AlP, slab cut parallel to the (110) plane, approx. thickness 12 Å, N instead of the outermost P by GGA-PBE → electron affinity 4.21 eV
SnO2, In_Sn center in a sheet, In doping level: 25% by GGA-PBE → net spin moment of the cell 1 μB, largest spin moment on one atom 0.091 μB